DFT results

PBEsol run on ThPo₂Br₂(110) slab (C2/m), film 11.8 angstroms in thickness finished: surface energy γ = 0.23 J m⁻²